First-principles data

Q: What does r²SCAN+rVV10 with HSE06 band edges give for Li_i in ordered Ga0.5Al0.5Sb (P-4m2) (alloy with an ordered atomic arrangement) (remark: a lower state may be missing)?
A: The highest stable charge state is 1 e and the lowest stable defect charge state is 0.00 e.

Q: What does rev-vdW-DF2 give for the decomposition of surface-bound Ni(C2H5)Cl to surface-bound NiCl and C2H5 on aluminum-terminated Ni2Al3(10-11) (remark: this method missed its lab check)?
A: The activation energy from the adsorbed reactant is 0.53 eV.

Task: estimate the HSE06 result for I_Sb in InSb (indium antimonide).
Answer: shortest I–In bond length, q = +2 3.11 angstrom and displacement of I from the lattice site in charge state +2 0.05 angstrom

Task: estimate the transition-state theory on rev-vdW-DF2 result for Pb_1 on clean RuAl(110) (remark: the same calculation in r2SCAN+rVV10 missed its lab check on barriers; the prefactor is assumed, and may be tenfold off).
Answer: surface-diffusion hop rate per path, lowest-barrier direction, 25 °C 7600 s⁻¹, surface-diffusion hop rate per path, lowest-barrier direction, 100 °C 410000 s⁻¹, surface-diffusion hop rate per path, lowest-barrier direction, 250 °C 3.9e+07 s⁻¹ and surface-diffusion hop rate per path, lowest-barrier direction, 400 °C 4.8e+08 s⁻¹

Task: estimate the HSE06 on r²SCAN geometries result for an O atom (bonded to 2 Ga and 1 Zn; 3.38 Å from the defect) at an O vacancy with one H 3.7 Å away (charge -1; as H on metal; the missing O was bonded to 1 Ga and 3 Zn; the metals nearest to the vacant site are Ga at 1.3 Å, Ga at 1.7 Å, Zn at 2.3 Å, Zn at 3.3 Å and Zn at 3.4 Å) in amorphous phase of In-Ga-Zn-O with 1:3:6 cation stoichiometry (remark: such values missed their lab check; a learned potential made the glass; metals trap two of the electrons, and in HSE06 such forms are almost never as stable as charge +1).
Answer: nuclear quadrupole coupling constant C_Q of ¹⁷O 5.04 MHz

Q: What does optB88-vdW//rev-vdW-DF2 give for the reaction cyclo[C(CH3)(SiI)CHCHCHCH]* → cyclo[C(CH3)(Si)CHCHCHCH]* + I* on Si-terminated ZrSi2(021) (axes c < a < b) (remark: the same calculation in rev-vdW-DF2 missed its lab check)?
A: The activation energy from the adsorbed reactant is 0.16 eV.

Q: What does PBEsol ΔSCF on r²SCAN+rVV10 geometries give for a C atom (in a molecule with no bond to the surface; bonded to O and Ru; one of 3 alike) of intact adsorbed tricarbonyl(1,3-cyclohexadiene)ruthenium on amorphous Al2O3 surface with OH at an areal density of 7.2 nm⁻² (θ = 0.90 nm⁻²) (remark: not checked against measurements; one small patch, and a learned potential made the glass; the surface is metastable, as it has a lower form)?
A: The core-level C 1s binding-energy shift (relative to C bonded to O and Ru in gaseous Ru(chd)(CO)3) is -0.32 eV.

Task: estimate the r²SCAN with a full core hole result for an O atom (neighbours Ga at 1.84 Å (which has 4 O), Zn at 1.98 Å (4 O), Zn at 1.99 Å (4 O), In at 2.28 Å (6 O)) in low-density amorphous InGaZnO4 (5.53 g/cm³) (pristine, quenched model 8, 1 eV broadening, energies calibrated against the measured ZnO peak) (remark: such values missed their lab check; a learned potential made the glass).
Answer: onset energy of the oxygen K-edge NEXAFS spectrum at the 0.25 Mb level 532.40 eV, centre of gravity of the oxygen K-edge X-ray absorption spectrum over 528–548 eV 538.59 eV, energy of the 1st of 3 peaks in the oxygen K-edge X-ray absorption spectrum 534.5 eV, absorption peak position E_peak at the O K edge (peak 2 of 3) 538.3 eV and O K-edge XAS peak energy E_peak (3rd of 3) 543.8 eV

Q: What does HSE06 give for the Cu_i-La_Hf associate in baddeleyite-type HfO2 (lowest-energy configuration for each charge state) (remark: not checked against measurements)?
A: The V_rel (q = 0) is 18.0 Å3, the slope of the defect formation energy versus biaxial strain in the (001) plane (tensile positive) for charge state 0 is -378 meV/% and the ∂E_form/∂ε for [100] uniaxial loading with free lateral relaxation, tensile strain positive, charge 0 is -117 meV/%.

Task: estimate the r²SCAN result for an In atom (bonded to 4 O; to 5 O without the defect; 2.49 Å from the defect) at an O vacancy with one H 2.5 Å away (charge -1; as H on metal; the missing O was bonded to 3 In; the metals nearest to the vacant site are In at 1.7 Å, In at 2.0 Å, In at 2.5 Å, In at 3.3 Å and In at 4.0 Å) in amorphous-phase In2O3 (remark: such values missed their lab check, which had only other elements; a learned potential made the glass; it may ionize in a larger cell; metals trap two of the electrons, and in HSE06 such forms are almost never as stable as charge +1).
Answer: C_Q(¹¹⁵In) 271 MHz and asymmetry parameter of the nuclear quadrupole interaction 0.21

Q: What does rev-vdW-DF2//r²SCAN+rVV10 give for the reaction O-Ti(C5Me5)(OMe)2* + O3 → O-Ti(OMe)2(C5Me5O3)* (oxidant's insertion; following O-H* + Ti(C5Me5)(OMe)3 → O-Ti(C5Me5)(OMe)2* + MeOH; the grafted Ti is bonded to one O of the surface) on α-cristobalite SiO2(101) surface with a single-silanol density of 4.9 nm⁻² (1.63 nm² simulation cell) (remark: not checked against measurements)?
A: The adsorption energy of the reactant before it reacts (negative values mean binding) is -0.42 eV and the reaction energy relative to the separated reactants is -0.74 eV.

Q: What does HSE06-D3//r²SCAN+rVV10 give for SiMe3(NMe2) adsorbed on AlN(0001), with three F for every four top Al atoms (1.00 intact molecules per nm²) (remark: not checked against measurements; the slab has an unscreened polarization field; a bond of the surface opens)?
A: The E_ads (negative for stable adsorption) is -2.51 eV.

Q: What does r²SCAN+rVV10//rev-vdW-DF2 give for the reaction NO* → N* + O* on Al-terminated D023-ZrAl3(110) (remark: not checked against measurements)?
A: The reaction energy E_rxn, non-interacting separate adsorbates is -3.69 eV.

Task: estimate the HSE06 result for the v_Ga-Sn_Ga associate in GaAs (gallium arsenide) (charge -1, spin 1/2, about C1 symmetry, nucleus: As with 4 Ga at 2.45 to 2.48 Å, 4.09 Å from the atom with the most spin) (remark: probably depends on the cell's size; sensitive to the k-mesh; the isotropic part lacks core polarization; in a test radical the isotropic part was over 25% off the all-electron value).
Answer: A_iso(⁷⁵As) 17.8 MHz and b(⁷⁵As) (anisotropic hf term, A∥ = a + 2b) 18.3 MHz

Q: What does binary-encounter-Bethe (BEB) theory on G0W0 levels//ωB97X-D3(BJ) give for gaseous TiF2(NMe2) (name: (dimethylamido)difluorotitanium) (remark: not checked against measurements)?
A: The total electron-impact ionization cross section at 70 eV is 13.9 Å², the total electron-impact ionization cross section at 100 eV is 14.0 Å², the total electron-impact ionization cross section at 200 eV is 11.9 Å², the total electron-impact ionization cross section at 500 eV is 7.35 Å² and the total electron-impact ionization cross section at 1000 eV is 4.55 Å².

Task: estimate the rev-vdW-DF2 result for the reaction Co(iPr-amd)2(g) + 2 SiH4(g) → CoSi2(s) + 2 CH3CH(CH3)NCCH2(g) + 2 CH3CN(g) + C2H4(g) + 7 H2(g) (iPr-amd: N,N'-diisopropylacetamidinate) (remark: this method missed its lab check, putting depositions too far uphill).
Answer: reaction energy (electronic) 4.43 eV, Gibbs free energy of reaction at 200 °C and 1 bar partial pressure of each gas -2.96 eV, Gibbs free energy of reaction at 300 °C and 1 bar partial pressure of each gas -4.26 eV and Gibbs free energy of reaction at 400 °C and 1 bar partial pressure of each gas -5.57 eV

Q: What does r²SCAN give for diffusion of Sn along the Σ11 (113)[1-10] symmetric tilt GB in fcc Ir (remark: this method missed its lab check)?
A: The energy of substitutional Sn relative to the lowest-energy Sn configuration there is 0.00 eV and the energy of the Sn_Ir–V_Ir pair relative to the most stable Sn state there is 0.55 eV.

Q: What does HSE06 on r²SCAN geometries give for an O atom (bonded to 2 In and 1 Ga; 3.08 Å from the defect) at interstitial H (charge +1; as a hydroxyl; nearest metals Ga at 2.4 Å, In at 2.6 Å, In at 2.6 Å, In at 2.7 Å and In at 2.9 Å) in amorphous In-Ga oxide (In:Ga = 1:1) (remark: such values missed their lab check; a learned potential made the glass)?
A: The nuclear quadrupole coupling constant C_Q of ¹⁷O is 6.29 MHz.

Q: What does rev-vdW-DF2 give for Si/Ti-terminated Ti5Si3(0001) with F in a subsurface interstitial position (least strongly bound atom of the F adlayer (4.2 nm⁻², 2 per cell), lowest-energy site at a depth of 2.15 to 4.3 Å, other adatoms remaining on the surface)?
A: The maximal host-lattice displacement u_max produced jointly by all F atoms in the cell is 0.13 angstrom and the host-lattice strain energy per cell due to all F atoms is 0.28 eV.

Q: What does DD-RSH-CAM give for Sb on Mg's site in MgZn7Se8 (F-43m) (an ordered alloy)?
A: The shortest Sb–Se bond length, q = +3 is 2.51 angstrom, the displacement of Sb from the lattice site in charge state +3 is 0.02 angstrom, the shortest Sb–Se bond length, q = +2 is 2.61 angstrom, the displacement of Sb from the lattice site in charge state +2 is 0.00 angstrom, the shortest Sb–Se bond length, q = +1 is 2.67 angstrom and the displacement of Sb from the lattice site in charge state +1 is 0.13 angstrom.

Q: What does r²SCAN+rVV10 give for the reaction Si-C + H2S → Si-SH + H-C of one molecule with one Si-C bond in H-containing amorphous SiOCN (11 at.% H, simulated as Si40O40N18C10H14) (at one 2.03 Å bond picked for a low transition state, with the attacked Si bonded to 1 O, 1 N and 2 C, and the leaving C to 4 Si at angles of 99°, 115° and 116° to the bond, in the product) (remark: the glass is a bond-switching model)?
A: The interatomic distance from the attacked Si center to the leaving-group C is 3.42 angstrom, the Si(attacked)–S(molecule) distance is 2.18 angstrom, the S–H distance (S from the molecule, H the transferred atom) is 3.45 angstrom and the distance between the leaving-group carbon and the transferring hydrogen is 1.09 angstrom.

Q: What does r²SCAN on HSE06 geometries give for Co_La in A-type La2O3 (charge -1, spin 3/2, about C3v symmetry, nucleus: La with 7 O at 2.37 to 2.84 Å, 3.92 Å from the atom with the most spin, mean of 6 alike) (remark: hardly checked against measurements for such a metal; the isotropic part lacks core polarization)?
A: The A_iso(¹³⁹La) is 3.34 MHz and the lanthanum-139 axial hyperfine parameter b (with A∥ = a + 2b) is 0.45 MHz.

Q: What does r²SCAN give for Re_Si in ZrSiO4 (I4_1/amd)?
A: The shortest Re–O bond length, q = +3 is 1.72 angstrom, the displacement of Re from the lattice site in charge state +3 is 0.01 angstrom, the shortest Re–O bond length, q = +2 is 1.76 angstrom, the displacement of Re from the lattice site in charge state +2 is 0.00 angstrom, the shortest Re–O bond length, q = +1 is 1.81 angstrom and the displacement of Re from the lattice site in charge state +1 is 0.01 angstrom.

Task: estimate the B3LYP-D4/C-PCM result for intermediate IM2 in the attack of HF on Si(OH)2F-OSi(OH)3 (a molecular model of SiO2) leading to Si–O cleavage in water (4 further explicit waters, etchant at 1 mol/L, associative path; at this point: adduct).
Answer: length of the Si–O bond to the leaving group 1.875 angstrom

Q: What does RPBE//rev-vdW-DF2 give for the reaction Al(CH3CH(CH2)CH3)2(dmap)* → Al(CH3CH(CH2)CH3)2* + dmap* on Al/Cu-terminated η2-CuAl(001) (axes b < c < a) (dmap: 1-dimethylamino-2-propoxide) (remark: the barrier may be far too high, as the path may not begin at the reactant's lowest pose)?
A: The activation energy from the adsorbed reactant is 1.30 eV and the ETS relative to the gas-phase reactant is 1.20 eV.

Q: What does r²SCAN+rVV10 give for α-PbO2-structured TiO2 with 1 Ti replaced by Zn and 2 O replaced by F in a cell of 16 formula units (most favorable arrangement found, no external stress) (remark: this method missed its lab check; these methods wrongly put other TiO2 phases below rutile; the α-PbO2-type cell's phonons weren't tested)?
A: The ΔE_tot w.r.t. the rutile-type phase is -10.8 meV per formula unit.

Q: What does ωB97M-V with measured sublimation enthalpies give for the reaction Cu(acac)2(g) + [Al(N(CH3)2)3]2(g) → Cu(s) + 2 Al(N(CH3)2)2(acac)(g) + 2 CH3NCH2(g) + H2(g) (acac: acetylacetonate) (remark: this method missed its lab check)?
A: The reaction enthalpy at 298 K is 0.05 eV.

Q: What does PBEsol on rescaled r²SCAN geometries give for a freestanding 0.43-nm-diameter nanowire oriented along the [111] direction of HfN (hafnium nitride) (Fm-3m) (Hf5N5 per period, 10 atoms in total)?
A: The broadened density of states at the Fermi level (EF in the band gap) is 0.0191 states/(eV atom).

Task: estimate the DD-RSH-CAM result for Co_Hf in CdI2-type HfS2 (remark: a charge may not be stable; this method missed its lab check on levels).
Answer: luminescence band width at room temperature for capture of an electron by the defect with charge -1 0.33 eV

Task: estimate the LC-ωPBE-D3(BJ)/SMD//B3LYP-D4 result for the aqueous cleavage of the Sn-O bond of Sn(OH)3-OSn(OH)3 (a cluster model of SnO2) by OH⁻ (3 further explicit waters, etchant at 1 mol/L, hydrolysis) (remark: this method missed its lab check; includes the metal's uptake of water; the metal may hold too few waters; forms with a further bridge, which can be much lower, were left out).
Answer: free energy of the pre-reaction complex with respect to the isolated reactants at 25 °C -144.2 kJ/mol, Gibbs energy of activation Δ‡G from separated reactants (tin–oxygen bond cleavage, T = 25 °C) -98.2 kJ/mol and G_rel of the product complex (25 °C, reference: infinitely separated reactants) -100.1 kJ/mol

Q: What does rev-vdW-DF2 give for an ordered monolayer of the sulfonic acid C4H10O3S (R-SO3H → RSO3* + H*, R = butyl, H* on a surface anion) on bare RuO2(110) (2.55 molecules per nm², 1 per cell) (remark: this kind of calculation missed its lab check; r2SCAN+rVV10's magnetism here may be an artefact; such tilts were far too large; without spin, though the layer may be magnetic)?
A: The off-normal tilt of the molecular chains is 73 deg.

Q: What does PBE0-D4//rev-vdW-DF2 give for solid-phase Cr(C5H5)(CO)3H (crystalline molecular solid, P21/c symmetry, primitive-cell Z = 4) (remark: the same calculation in rev-vdW-DF2 missed its lab check on differences between like compounds; melting and decomposition are ignored; this method overstates metal-organics' vapor pressures, on average over tenfold)?
A: The log10 VP (Pa, 0 °C) is 0.7, the log10 VP (Pa, 25 °C) is 1.9, the log10 VP (Pa, 50 °C) is 3.0, the log10 VP (Pa, 100 °C) is 4.6 and the sublimation point at 1 Torr is 302 K.